Computed values

[collision-limit rate theory on r2SCAN-D4//ωB97X-D3(BJ)] the gas-phase protolysis NiCl2 + (CH3)3CNH2 → Ni((CH3)3CNH)Cl + HCl (remark: the same calculation in ωB97M-V missed its lab check on rates; no saddle was found, and the real rate may be far lower; the pair may be trapped as a complex): log10 of an upper limit on the rate constant (cm³ molecule⁻¹ s⁻¹) at 100 °C in the high-pressure limit = -17.3, log10 of an upper limit on the rate constant (cm³ molecule⁻¹ s⁻¹) at 200 °C in the high-pressure limit = -15.6, log10 of an upper limit on the rate constant (cm³ molecule⁻¹ s⁻¹) at 300 °C in the high-pressure limit = -14.6, log10 of an upper limit on the rate constant (cm³ molecule⁻¹ s⁻¹) at 400 °C in the high-pressure limit = -13.8
[collision-limit rate theory on PBE0-D3(BJ)//ωB97X-D3(BJ)] the gas-phase ligand exchange Ta(CH3O)5 + Zn(C2H5)2 → Ta(C2H5)(CH3O)4 + Zn(C2H5)(CH3O) (remark: not checked against measurements; no saddle was found, and the real rate may be far lower): log10 of an upper limit on the rate constant (cm³ molecule⁻¹ s⁻¹) at 100 °C in the high-pressure limit = -19.3, log10 of an upper limit on the rate constant (cm³ molecule⁻¹ s⁻¹) at 200 °C in the high-pressure limit = -17.0, log10 of an upper limit on the rate constant (cm³ molecule⁻¹ s⁻¹) at 300 °C in the high-pressure limit = -15.6, log10 of an upper limit on the rate constant (cm³ molecule⁻¹ s⁻¹) at 400 °C in the high-pressure limit = -14.5
[collision theory for hard spheres 5 Å across] oxidative addition reaction Ru(CO)₃ + HBr → RuHBr(CO)₃ in the gas phase (remark: not checked against measurements; no saddle was found, and the real rate may be far lower; may be far slower at low pressure): log10 of an upper limit on the rate constant (cm³ molecule⁻¹ s⁻¹) at 100 °C in the high-pressure limit = -9.5, log10 of an upper limit on the rate constant (cm³ molecule⁻¹ s⁻¹) at 200 °C in the high-pressure limit = -9.5, log10 of an upper limit on the rate constant (cm³ molecule⁻¹ s⁻¹) at 300 °C in the high-pressure limit = -9.4, log10 of an upper limit on the rate constant (cm³ molecule⁻¹ s⁻¹) at 400 °C in the high-pressure limit = -9.4
[collision-limit rate theory on r2SCAN-D4//ωB97X-D3(BJ)] gas-phase protolysis Cu(acac)2 + (CH3)3CNH2 → Cu((CH3)3CNH)(acac) + Hacac, Hacac: acetylacetone (enol), acac: acetylacetonate (remark: the same calculation in ωB97M-V missed its lab check on rates; no saddle was found, and the real rate may be far lower): log10 of an upper limit on the rate constant (cm³ molecule⁻¹ s⁻¹) at 100 °C in the high-pressure limit = -20.1, log10 of an upper limit on the rate constant (cm³ molecule⁻¹ s⁻¹) at 200 °C in the high-pressure limit = -17.6, log10 of an upper limit on the rate constant (cm³ molecule⁻¹ s⁻¹) at 300 °C in the high-pressure limit = -16.0, log10 of an upper limit on the rate constant (cm³ molecule⁻¹ s⁻¹) at 400 °C in the high-pressure limit = -14.9
[collision theory for hard spheres 5 Å across] gas-phase abstraction Co(Me-amd)2 + OH → Co(CH3NC(CH3)NCH2)(Me-amd) + H2O, Me-amd: N,N'-dimethylacetamidinate (remark: not checked against measurements; no saddle was found, and the real rate may be far lower): log10 of an upper limit on the rate constant (cm³ molecule⁻¹ s⁻¹) at 100 °C in the high-pressure limit = -9.3, log10 of an upper limit on the rate constant (cm³ molecule⁻¹ s⁻¹) at 200 °C in the high-pressure limit = -9.2, log10 of an upper limit on the rate constant (cm³ molecule⁻¹ s⁻¹) at 300 °C in the high-pressure limit = -9.2, log10 of an upper limit on the rate constant (cm³ molecule⁻¹ s⁻¹) at 400 °C in the high-pressure limit = -9.1
[collision-limit rate theory on ωB97M-V//ωB97X-D3(BJ)] ScBr₃ + CH₃CH₂OH → Sc(CH₃CH₂O)Br₂ + HBr (gas-phase protonolysis) (remark: this method missed its lab check on rates; no saddle was found, and the real rate may be far lower; the pair may be trapped as a complex): log10 of an upper limit on the rate constant (cm³ molecule⁻¹ s⁻¹) at 100 °C in the high-pressure limit = -10.5, log10 of an upper limit on the rate constant (cm³ molecule⁻¹ s⁻¹) at 200 °C in the high-pressure limit = -10.4, log10 of an upper limit on the rate constant (cm³ molecule⁻¹ s⁻¹) at 300 °C in the high-pressure limit = -10.3, log10 of an upper limit on the rate constant (cm³ molecule⁻¹ s⁻¹) at 400 °C in the high-pressure limit = -10.2
[collision theory for hard spheres 5 Å across] gas-phase oxidative addition Ir(EtCp) + GeH4 → IrH(EtCp)(GeH3) (remark: not checked against measurements; no saddle was found, and the real rate may be far lower; needs a change of spin, so may be far slower; may be far slower at low pressure): log10 of the upper-bound rate coefficient in cm³/(molecule·s) at the high-pressure limit (HPL) for the singlet route at 100 °C = -9.5, log10 of the upper-bound rate coefficient in cm³/(molecule·s) at the high-pressure limit (HPL) for the singlet route at 200 °C = -9.5, log10 of the upper-bound rate coefficient in cm³/(molecule·s) at the high-pressure limit (HPL) for the singlet route at 300 °C = -9.5, log10 of the upper-bound rate coefficient in cm³/(molecule·s) at the high-pressure limit (HPL) for the singlet route at 400 °C = -9.4
[collision-limit rate theory on PBE0-D3(BJ)//ωB97X-D3(BJ)] the gas-phase protolysis ScBr2I + HI → ScBrI2 + HBr (remark: the same calculation in ωB97M-V missed its lab check on rates; no saddle was found, and the real rate may be far lower): log10 of an upper limit on the rate constant (cm³ molecule⁻¹ s⁻¹) at 100 °C in the high-pressure limit = -11.1, log10 of an upper limit on the rate constant (cm³ molecule⁻¹ s⁻¹) at 200 °C in the high-pressure limit = -10.8, log10 of an upper limit on the rate constant (cm³ molecule⁻¹ s⁻¹) at 300 °C in the high-pressure limit = -10.5, log10 of an upper limit on the rate constant (cm³ molecule⁻¹ s⁻¹) at 400 °C in the high-pressure limit = -10.4